Calculated properties

formula; space group; case; method; remark; result
gas-phase reaction AlH3(NEtMe2) + H2O → AlH2(OH)(NEtMe2) + H2; -; -; CCSD(T)//PBE0-D3(BJ); "not checked against measurements; the barrier from the reactants' complex may be much higher"; single-step enthalpy barrier at 298 K from separated reactants 37.1 kJ mol⁻¹
single Pt adatom on suspended monolayer 1H (trigonal prismatic) MoS2 with one Mo site occupied by Re; -; -; HSE06+rVV10 on r²SCAN+rVV10 geometries; "the same calculation in r2SCAN+rVV10 missed its lab check; the top is a crossing of two electronic states"; "ΔE_TS for atom permeation, referenced to the gas-phase atom 0.27 eV; energy change from an adatom on the pristine sheet to the transition state for crossing the sheet 3.15 eV"
Mo; No. 229; free-standing 0.67 nm thick (110) film, 3 atomic layers, with 7.1 F atoms/nm² adsorbed in an ordered layer on the top face, 300 K, current along [001]; PBEsol on rescaled r²SCAN geometries; not checked against measurements; "ballistic conductance per unit width 9.53 G₀/nm; G_ballistic/A 1.11 ×10¹⁵ S/m²; conductance per unit cross section relative to bulk in the ballistic limit 0.848; σ/σ_bulk in the constant relaxation time approximation with τ = τ_bulk 0.657; fraction of the adsorbate-free film's ballistic conductance along the same lattice direction 0.717"
hydroxylated bixbyite Y2O3(111) with a bridging OH coverage of 3.1 per nm², in which 3.1 OH per nm² have been replaced by Cl; -; reaction OH(surface) + HCl(g) → Cl(surface) + H2O(g), 1.94 nm² cell; HSE06//r²SCAN+rVV10; not checked against measurements; "coverage-averaged reaction energy, 0 → this coverage -0.73 eV; coverage-averaged reaction energy, 2.1 nm⁻² → this coverage -0.33 eV"
MoO2 + F channel of gas-phase MoO2F dissociation; -; -; PBE0-D3(BJ)//ωB97X-D3(BJ); not checked against measurements; BDE at 0 K 5.74 eV
amorphous SiO2 with 4.1 F per nm²; -; reaction F* + SiMe3(NMe2) → NMe2* + SiMe3F (SiMe3(NMe2) = (dimethylamino)trimethylsilane), 1.45 nm² cell; HSE06-D3(BJ)//r²SCAN+rVV10; "not checked against measurements; one patch of a glass that a learned potential made; the slab has a lower form"; "reaction energy before product desorption, relative to the separated reactants -1.11 eV; energy of the separated products relative to the separated reactants -0.58 eV; by-product desorption energy 0.53 eV"
gaseous WH2F; -; name: fluorodihydridotungsten; ωB97M-V without VV10//ωB97X-D3(BJ); -; electric dipole moment 1.23 D
wurtzite AlN with Sc on 50% of the cation sites; -; (0001) film at -3% biaxial strain, one quasi-random Al24Sc24N48 cell, uniform polarization reversal through the layered hexagonal structure; r2SCAN; not checked against measurements; "energy barrier to polarisation reversal, ΔE_b 284.7 meV per formula unit; total energy change on polarization reversal with the dopant configuration frozen 2.4 meV per formula unit"
first transition state in the aqueous cleavage of the Si-O bond of SiF-O at a corner of the cage Si4O6, whose other corners bear H (a cluster model of SiO2) by acid hydrolysis with H3O⁺; -; "3 further explicit waters, etchant at 1 mol/L, associative path; at this point: Si-O forms and H transfer"; ωB97M-V/SMD//B3LYP-D4; -; "Wiberg bond order between the central Si and the leaving O 0.69; IAO charge on the central Si atom 1.96 e; partial charge on the leaving oxygen from intrinsic atomic orbital analysis -1.01 e; Wiberg bond index (WBI) for the incipient Si–O bond 0.19"
Ru–In pair (neutral atoms, isolated); -; lowest electronic state found, spin-unrestricted; scalar-relativistic ωB97M-V; unlike r2SCAN's; "number of unpaired electrons (n_α − n_β) at r = 0.45 Å 3; number of unpaired electrons (n_α − n_β) at r = 1.8 Å 1; number of unpaired electrons (n_α − n_β) at r = 2 Å 1"
bare (-111) surface of the monoclinic polymorph of HfO2; -; ordered monolayer of the sulfonic acid C18H38O3S (R-SO3H → RSO3* + H*, R = octadecyl, H* on a surface anion), 2.29 molecules per nm², 1 per cell; rev-vdW-DF2; "this kind of calculation missed its lab check; such tilts were far too large"; θ_tilt of the chains (vs surface normal) 67 degrees
gas-phase reaction CuBr → Cu + Br; -; -; PBE0-D3(BJ); -; "Cu-Br bond distance to the departing ligand in the reactant complex 2.176 Å; total WMBO to the leaving ligand 0.76; relaxed bond force constant k_relaxed for the bond that dissociates 200 N/m; total Bader charge of the departing ligand in the reactant complex -0.49 e; unrelaxed electronic dissociation energy 327 kJ mol⁻¹"
initially bare W(110), after adsorbing 10.6 Cl per nm²; -; 0.85 nm² cell; r²SCAN+rVV10; -; "average Bader charge on added Cl atoms coordinated to 3 W -0.55 e; mean bonded Cl-W interatomic distance, added Cl attached to 3 W 2.501 Å"
Ti segregated at the Σ3 (112)[1-10] symmetric tilt grain boundary in fcc Al; -; one solute atom per 0.78 nm²; RPBE; "the same calculation in r2SCAN missed its lab check; may depend on the cell's size"; min E_seg vs. substitutional solute in bulk Al (E_seg < 0: segregation favored) -0.12 eV
the gas-phase reaction Ga(tBu)3 + H2O → Ga(tBu)2(OH) + isobutane; -; -; PBE0-D3(BJ); not checked against measurements; "ΔH_298K for the reaction -104.8 kJ mol⁻¹; molar reaction entropy Δ_rS_m at 298 K and 1 bar 46 J/(mol K)"
amorphous SiBCN containing 8 atomic percent hydrogen (modeled as Si28B24N54C8H10); -; one H2 molecule, at one cell's lowest site, centred 2.53 Å from the nearest atom of the undisturbed glass, closest contact H to H 2.51 Å; r²SCAN+rVV10; "not checked against measurements; the glass is a bond-switching model; for the intact gas, which may also react with the glass"; "E_sol (vs. free gas, < 0 if bound) -0.16 eV; zero-point energy correction to the solution energy 0.05 eV"